[r²SCAN+rVV10] amorphous Al2O3 with 7.2 OH/nm², reaction OH* + FC6H4NH2 → C6H5FN* + H2O, 1.11 nm² cell (remark: not checked against measurements; one patch of a glass that a learned potential made; the slab has a lower form): reaction energy (from the separated reactants to the adsorbed products) = -0.31 eV, reaction energy (from the separated reactants to the separated products) = 0.20 eV, reaction energy (from the separated reactants to the separated products, with the surface annealed) = -0.02 eV, desorption energy of the gaseous product = 0.51 eV
[rev-vdW-DF2] AlH(CH3)2* + TiBr4* → AlH(CH3)2Br* + TiBr3* on Al3Ti(110) (Al termination) (remark: this method puts whole depositions too far uphill; the program warned about an electronic state): reaction energy (each species adsorbed separately) = 0.13 eV
[rev-vdW-DF2] conversion of adsorbed CH3C(CH)CHC(CH2)CH3 and adsorbed oxygen into adsorbed CH3C(C)CHC(CH2)CH3 and adsorbed OH on Ru(0001) (remark: not checked against measurements): reaction energy (each species adsorbed separately) = 0.31 eV
[r²SCAN+rVV10] amorphous MoO3 with 4.1 OH per nm² (a model of molybdenum's native oxide), reaction Ru(tmm)(CO)3 → Ru(tmm)(CO)2* + CO (Ru(tmm)(CO)3 = tricarbonyl(trimethylenemethane)ruthenium), 1.46 nm² cell (remark: not checked against measurements; may be too low, as electrons probably enter the slab's coarsely sampled conduction band; one patch of a glass that a learned potential made): reaction energy (from the separated reactants to the adsorbed products) = 0.77 eV, reaction energy (from the separated reactants to the separated products) = 0.96 eV, reaction energy (from the separated reactants to the separated products, with the surface annealed) = 0.84 eV, desorption energy of the gaseous product = 0.19 eV
[optB88-vdW//rev-vdW-DF2] SiH2F* → SiH2* + F* on Rh(211) (remark: not checked against measurements; a bond is so stretched that an adsorbate may be little more than its pieces): reaction energy (each species adsorbed separately) = 0.55 eV
[optB88-vdW//rev-vdW-DF2] reaction Ti(N(CH3)2)2(NH)* → Ti(N(CH3)2)2* + NH* on N/Ti-terminated TiN(100) (remark: this method puts whole depositions too far uphill): reaction energy (each species adsorbed separately) = 1.93 eV
[RPBE//rev-vdW-DF2] the reaction CH2NCH2* → CH2NCH* + H* on Ni-terminated δ-Ni2Si(100) (axes b < a < c) (remark: not checked against measurements): reaction energy (each species adsorbed separately) = 0.29 eV
[rev-vdW-DF2//r²SCAN+rVV10] clean p(2×2)-reconstructed Ge(100) surface with asymmetric dimers, reaction SiH2Cl2 → SiH2Cl* + Cl*, 1.28 nm² cell (remark: not checked against measurements): reaction energy (from the separated reactants to the adsorbed products) = -1.14 eV
[RPBE//r²SCAN+rVV10] otherwise clean GaN(11-20), reaction C2H5* + H* → C2H6(g) (recombinative desorption) at two bonded surface atoms (Ga-C2H5 and N-H), 1.14 nm² cell (remark: not checked against measurements): reaction energy (to the separated products) = 0.21 eV, reaction energy (to the adsorbed products, before desorption) = 0.44 eV, desorption energy of the gaseous product = -0.23 eV
[r²SCAN+rVV10//rev-vdW-DF2] AlCl4* → AlCl3* + Cl* on the Al-terminated Al3Ta(110) surface (remark: this method puts whole depositions too far uphill): reaction energy (each species adsorbed separately) = -0.17 eV
[rev-vdW-DF2] HCl(ads) → Cl(ads) + H(ads) on Mo(110) at 8.0 nm⁻² N precoverage, 1.12 nm² cell (remark: not checked against measurements; an adsorbed state may be short-lived): reaction energy (each species adsorbed separately) = -1.14 eV
[r²SCAN on r²SCAN+rVV10 geometries] amorphous-phase ZrO2, reaction Zr-O + NH3 → Zr-NH2 + H-O of one molecule with one Zr-O bond, at one 2.04 Å bond picked as typical, with the attacked Zr bonded to 6 O, and the leaving O to 3 Zr at angles of 106° and 142° to the bond (remark: the same calculation in r2SCAN+rVV10 missed its lab check on reaction energies; a learned potential made the glass; other bonds change too; the search is unsure in glasses with a metal; the molecule splits at another bond first; the attacked bond doesn't fully break): reaction energy (from the free gas and the empty glass, negative if favourable) = 2.14 eV
[rev-vdW-DF2] the reaction SiHCl* → SiCl* + H* on Si-terminated Mo5Si3(110) (remark: not checked against measurements): reaction energy (each species adsorbed separately) = -0.23 eV
[RPBE//rev-vdW-DF2] surface reaction SiBrCl3(ads) → SiCl3(ads) + Br(ads) on C49-TiSi2(021) with Si termination (lattice parameters a < c < b) (remark: not checked against measurements): reaction energy (each species adsorbed separately) = -0.76 eV
[optB88-vdW//r²SCAN+rVV10] amorphous SiO2 with 4.1 OH/nm², reaction [C4H10O2Si]H* + MoO2Cl2 → [C4H10O2Si]MoO2Cl* + HCl at a full inhibitor layer of butyltrihydroxysilane (bound by Si(nBu)(OH)3 + H* → SiC4H11O2* + H2O; 2.8 per nm²), less one molecule per cell,, 1.45 nm² cell (remark: not checked against measurements; one patch of a glass that a learned potential made; the slab has a lower form): reaction energy (from the separated reactants to the adsorbed products) = -0.85 eV
[ωB97M-V//r²SCAN+rVV10] otherwise H-terminated 4H-SiC(000-1) with bilayer steps, reaction PH2* → PH* + H* (decomposition of an adsorbed fragment; the group's H moves to a surface Si atom that is two bonds from its site) at two neighbouring atoms of a step's edge (Si-PH2 and bare Si), 2.62 nm² cell (remark: not checked against measurements): reaction energy = -0.41 eV
[rev-vdW-DF2//r²SCAN+rVV10] otherwise clean Si(001)-2×1 with rebonded SB steps, reaction Cl* + H* → HCl(g) (recombinative desorption) at the two atoms of the upper terrace's last dimer (Si-Cl and Si-H), 4.73 nm² cell (remark: not checked against measurements; other bonds change too; the steps were kept buckled, though a level form with spins is lower in some methods): reaction energy (to the separated products) = 2.56 eV
[ωB97M-V//r²SCAN+rVV10] AlN(10-10) with NH2 on every surface Al and H on every surface N, one per atom, reaction N-H* + N-Hf(NH2)3* → (N)2Hf(NH2)2* + NH3 (condensation; following N-H* + HfCl4 → N-HfCl3* + HCl and then N-HfCl3* + NH3 → N-HfCl2(NH2)* + HCl and then N-HfCl2(NH2)* + NH3 → N-HfCl(NH2)2* + HCl and then N-HfCl(NH2)2* + NH3 → N-Hf(NH2)3* + HCl; the grafted Hf is bonded to one NH and one NH2 of the surface), 0.93 nm² cell (remark: not checked against measurements): reaction energy (to the separated products) = 1.57 eV, reaction energy (to the separated products, at the best site found) = -0.25 eV, reaction energy (to the adsorbed products, before desorption) = 0.30 eV, desorption energy of the gaseous product = 1.27 eV
[optB88-vdW//r²SCAN+rVV10] a-Si3N4 surface bearing 4.3 NH2 groups and 4.3 NH groups per nm², reaction N-H* + TiBr4 → N-TiBr3* + HBr, 1.16 nm² cell (remark: not checked against measurements; its edge-sharing tetrahedra may be unusually reactive; one patch of a glass that a learned potential made; the slab has a lower form): reaction energy (from the separated reactants to the separated products) = -0.40 eV
[RPBE//r²SCAN+rVV10] clean Si(001)-2×1, with its top layer of Ge, reaction Ga (adatom) + Ge (top layer) → Ga (top layer) + Ge (adatom) (an adatom's exchange into the top layer), 2.36 nm² cell (remark: not checked against measurements): reaction energy = 0.34 eV
[RPBE//rev-vdW-DF2] the reaction AlH2(acac)* → AlH2* + acac* on Al-terminated θ-CuAl2(001), acac: acetylacetonate (remark: this method puts whole depositions too far uphill; the surface itself rearranges): reaction energy (each species adsorbed separately) = 0.10 eV
[r²SCAN+rVV10//rev-vdW-DF2] O atom transfer from adsorbed MoO2Cl to the Si-terminated (112) surface of tetragonal MoSi2, leaving MoOCl* (remark: this method puts whole depositions too far uphill; the surface itself rearranges): reaction energy (each species adsorbed separately) = -0.14 eV
[optB88-vdW//rev-vdW-DF2] the reaction CH3NH2* → CH3* + NH2* on Ni/Si-terminated NiSi(010) (axes b < a < c) (remark: not checked against measurements): reaction energy (each species adsorbed separately) = -0.85 eV
[RPBE//rev-vdW-DF2] decomposition of chemisorbed or physisorbed CH3CH(CH3)CH3 to surface-bound CH3CH(CH2)CH3 and H on Al/Ir-terminated IrAl(110) (remark: not checked against measurements): reaction energy (each species adsorbed separately) = 0.25 eV